Computed values

Task: estimate the r2SCAN result for trigonal BeCa<sub>8</sub>Mn<sub>15</sub>P<sub>16</sub> (P3m1).
Answer: D<sub>calc</sub> 3.55 g/cm³ and cohesive energy 4.05 eV per atom

Task: estimate the r2SCAN+rVV10 result for NaSr2La5Zn16Al8 (P4/mmm).
Answer: D<sub>calc</sub> 5.31 g/cm³, energy relative to the most stable decomposition products 21 meV atom⁻¹, cohesive energy 2.99 eV per atom and electronic DOS g(E<sub>F</sub>) 0.43 per eV per atom

Q: What does r2SCAN give for Fe2Sc3Ga2O10 (R-3m)?
A: The D<sub>calc</sub> is 4.78 g/cm³, the energy relative to the most stable decomposition products is 34 meV atom⁻¹ and the cohesive energy is 5.97 eV per atom.

Experimentally, SrCu2GeSe4 (orthorhombic, Ama2) has a density of 5.279 g/cm³ (single crystal, from X-ray cell).
Q: What does r2SCAN+rVV10 give for SrCu2GeSe4 (P3121)?
A: The D<sub>calc</sub> is 5.29 g/cm³, the energy relative to the most stable decomposition products is 23 meV atom⁻¹ and the cohesive energy is 3.93 eV per atom.

Task: estimate the r2SCAN result for rhombohedral Hf<sub>3</sub>Mg<sub>3</sub>Ni<sub>15</sub>Si<sub>7</sub> (R3m).
Answer: D<sub>calc</sub> 7.84 g/cm³, energy relative to the most stable decomposition products 59 meV atom⁻¹, cohesive energy 5.13 eV per atom and electronic DOS g(E<sub>F</sub>) 0.51 per eV per atom

In the lab, NaAlO2 (R-3m) shows a density of 3.61 g/cm³ (α-NaFeO2 type, high-pressure form, synthesised at 110 kbar and 900 C).
Q: What does r2SCAN give for alpha-sodium aluminate?
A: The D<sub>calc</sub> is 3.64 g/cm³, the energy relative to the most stable decomposition products is 25 meV atom⁻¹ and the cohesive energy is 5.38 eV per atom.

Q: What does r2SCAN give for RhPtP (F-43m)?
A: The D<sub>calc</sub> is 12.45 g/cm³, the energy relative to the most stable decomposition products is 72 meV atom⁻¹, the cohesive energy is 5.43 eV per atom and the electronic DOS g(E<sub>F</sub>) is 0.70 per eV per atom.

Q: What does r2SCAN+rVV10 give for tetragonal AlGaSb<sub>2</sub> (P-4m2)?
A: The D<sub>calc</sub> is 4.90 g/cm³, the energy relative to the most stable decomposition products is 4 meV atom⁻¹ and the cohesive energy is 3.31 eV per atom.

Q: What does r2SCAN give for hexagonal B<sub>2</sub>N<sub>2</sub>SnZr<sub>4</sub> (P-6m2)?
A: The D<sub>calc</sub> is 7.16 g/cm³, the energy relative to the most stable decomposition products is 87 meV atom⁻¹, the cohesive energy is 6.58 eV per atom and the electronic DOS g(E<sub>F</sub>) is 0.53 per eV per atom.

Task: estimate the PBEsol result for orthorhombic Nb<sub>7</sub>O<sub>20</sub>V (Immm).
Answer: D<sub>calc</sub> 4.37 g/cm³ and energy relative to the most stable decomposition products 23 meV atom⁻¹

Q: What does r2SCAN give for orthorhombic C<sub>4</sub>GaNb<sub>6</sub> (Cmcm)?
A: The D<sub>calc</sub> is 7.85 g/cm³, the energy relative to the most stable decomposition products is 19 meV atom⁻¹, the cohesive energy is 7.18 eV per atom and the electronic DOS g(E<sub>F</sub>) is 0.35 per eV per atom.

When Nd(OH)3 (P63/m) is measured, the density is 4.88 g/cm³.
Q: What does r2SCAN+rVV10 give for hexagonal neodymium hydroxide?
A: The D<sub>calc</sub> is 4.92 g/cm³ and the energy relative to the most stable decomposition products is -65 meV atom⁻¹.

Q: What does r2SCAN give for Tl4Sr8AuNb11O40 (P4/m)?
A: The D<sub>calc</sub> is 6.01 g/cm³, the energy relative to the most stable decomposition products is 42 meV atom⁻¹ and the cohesive energy is 6.05 eV per atom.

Task: estimate the r2SCAN result for Ba2Gd5Sb3Te4 (R-3m).
Answer: D<sub>calc</sub> 6.83 g/cm³, energy relative to the most stable decomposition products 39 meV atom⁻¹, cohesive energy 4.55 eV per atom and electronic DOS g(E<sub>F</sub>) 0.34 per eV per atom

Task: estimate the r2SCAN+rVV10 result for orthorhombic InSe<sub>3</sub>Y (Cmc2<sub>1</sub>).
Answer: D<sub>calc</sub> 5.00 g/cm³, energy relative to the most stable decomposition products 24 meV atom⁻¹ and cohesive energy 4.42 eV per atom

Q: What does r2SCAN give for Ti2V3B2N3 (Cmmm)?
A: The D<sub>calc</sub> is 5.63 g/cm³, the energy relative to the most stable decomposition products is 40 meV atom⁻¹, the cohesive energy is 6.37 eV per atom and the electronic DOS g(E<sub>F</sub>) is 0.41 per eV per atom.

Task: estimate the revTPSS result for orthorhombic Ni<sub>4</sub>Pt<sub>2</sub>W<sub>3</sub> (Immm).
Answer: D<sub>calc</sub> 16.66 g/cm³ and electronic DOS g(E<sub>F</sub>) 0.60 per eV per atom

Task: estimate the PBEsol result for monoclinic C<sub>15</sub>Ca<sub>2</sub>Th<sub>2</sub>Y<sub>8</sub> (P2/m).
Answer: D<sub>calc</sub> 5.51 g/cm³, energy relative to the most stable decomposition products 44 meV atom⁻¹ and electronic DOS g(E<sub>F</sub>) 0.40 per eV per atom

Task: estimate the r2SCAN+rVV10 result for monoclinic CsCuO<sub>3</sub>Sn (C2/c).
Answer: D<sub>calc</sub> 5.06 g/cm³, energy relative to the most stable decomposition products 116 meV atom⁻¹ and cohesive energy 4.24 eV per atom

Task: estimate the r2SCAN result for tetragonal BaCa<sub>3</sub>Os<sub>6</sub>Si<sub>6</sub> (P4mm).
Answer: D<sub>calc</sub> 8.25 g/cm³, energy relative to the most stable decomposition products 16 meV atom⁻¹, cohesive energy 5.85 eV per atom and electronic DOS g(E<sub>F</sub>) 0.50 per eV per atom

Q: What does r2SCAN give for tetragonal Ba<sub>2</sub>O<sub>9</sub>STa<sub>7</sub> (I4mm)?
A: The D<sub>calc</sub> is 10.24 g/cm³, the energy relative to the most stable decomposition products is 55 meV atom⁻¹, the cohesive energy is 7.11 eV per atom and the electronic DOS g(E<sub>F</sub>) is 0.15 per eV per atom.

Task: estimate the r2SCAN+rVV10 result for PdInTe4 (C2/c).
Answer: D<sub>calc</sub> 7.43 g/cm³, cohesive energy 3.15 eV per atom and electronic DOS g(E<sub>F</sub>) 0.408 per eV per atom

Task: estimate the r2SCAN result for rhombohedral C<sub>2</sub>Ta<sub>2</sub>Ti (R-3m).
Answer: D<sub>calc</sub> 11.65 g/cm³, energy relative to the most stable decomposition products -24 meV atom⁻¹, cohesive energy 8.02 eV per atom and electronic DOS g(E<sub>F</sub>) 0.19 per eV per atom

Task: estimate the r2SCAN result for FePd8 (Immm).
Answer: D<sub>calc</sub> 11.38 g/cm³, energy relative to the most stable decomposition products 17 meV atom⁻¹, cohesive energy 4.25 eV per atom and electronic DOS g(E<sub>F</sub>) 0.91 per eV per atom

Task: estimate the r2SCAN result for Ti7Ta2O7N2 (Amm2).
Answer: D<sub>calc</sub> 7.36 g/cm³, energy relative to the most stable decomposition products 42 meV atom⁻¹, cohesive energy 6.81 eV per atom and electronic DOS g(E<sub>F</sub>) 0.09 per eV per atom

Q: What does r2SCAN give for tetragonal FN<sub>2</sub>RbU (P4/mmm)?
A: The D<sub>calc</sub> is 7.39 g/cm³, the energy relative to the most stable decomposition products is 255 meV atom⁻¹ and the cohesive energy is 5.16 eV per atom.

Task: estimate the r2SCAN result for Ag6Re2O8TeSe (P21).
Answer: D<sub>calc</sub> 6.21 g/cm³, energy relative to the most stable decomposition products 51 meV atom⁻¹ and cohesive energy 4.23 eV per atom

Q: What does r2SCAN give for orthorhombic cesium graphite (CsC<sub>8</sub>) (Fddd)?
A: The D<sub>calc</sub> is 2.99 g/cm³, the energy relative to the most stable decomposition products is -23 meV atom⁻¹, the cohesive energy is 6.92 eV per atom and the electronic DOS g(E<sub>F</sub>) is 0.19 per eV per atom.

Task: estimate the r2SCAN result for orthorhombic AlGe<sub>2</sub>Se<sub>3</sub>Zr<sub>3</sub> (Pmmn).
Answer: D<sub>calc</sub> 6.52 g/cm³, energy relative to the most stable decomposition products 4 meV atom⁻¹, cohesive energy 5.15 eV per atom and electronic DOS g(E<sub>F</sub>) 0.19 per eV per atom

Task: estimate the r2SCAN+rVV10 result for Ni26Bi15S16 (P1).
Answer: D<sub>calc</sub> 8.55 g/cm³, cohesive energy 4.07 eV per atom and electronic DOS g(E<sub>F</sub>) 0.33 per eV per atom

Q: What does r2SCAN give for tetragonal Ni<sub>9</sub>Zn<sub>11</sub> (P4/m)?
A: The D<sub>calc</sub> is 8.80 g/cm³, the cohesive energy is 3.13 eV per atom and the electronic DOS g(E<sub>F</sub>) is 0.302 per eV per atom.

Measurements on BaTi5O11 (P21/c) find a density of 4.58 g/cm³ (monoclinic, X-ray density, X-ray diffraction).
Q: What does r2SCAN give for BaTi5O11 (P21/c)?
A: The D<sub>calc</sub> is 4.55 g/cm³, the energy relative to the most stable decomposition products is 1 meV atom⁻¹ and the cohesive energy is 6.71 eV per atom.